Calculated properties

compound  system  theory  remark  Ti 2p3/2 binding energy (referenced to the Fermi level, calibrated to one measured line) [eV]
(111) surface of TiN with a full oxygen overlayer where the next nitrogen layer would lie and hydrogen on every third oxygen atom  surface Ti atom (bonded to 3 O, and to O of the adsorbate; 0.6 Å above the adsorbate-free surface's top heavy atom) beside intact adsorbed OH, coverage 1.08 per nm²  RPBE ΔSCF on r²SCAN+rVV10 geometries  its lab check passed, but had no case like this; an idealized termination; its calibration, in a metal, may not carry over; at best metastable, as a reacted form is lower; a bond of the surface opens  455.90
bare C54-TiSi2(001)  surface Ti atom (bonded to 8 Si, and to Cl of the adsorbate; level with the adsorbate-free surface's top heavy atom; one of 2 alike) beside reacted TaCl5 (split into Cl4Ta (on Si and Ti) and Cl (on Ti)), coverage 0.64 per nm²  r²SCAN ΔSCF on r²SCAN+rVV10 geometries  its lab check passed, but had no case like this; the thin slab distorts; the surface is metastable, as it has a lower form; its calibration, in a metal, may not carry over; other products may be lower  453.96